Simulation summary

With r2SCAN+rVV10, we obtain for SrIn2Cl4 in C2/m, no. 12 a hole density of states mass of 3.4 m_e, an effective density of valence states at 300 K of 1.6e+20 per cm³ and a distance to the next valence band of 0.76 eV.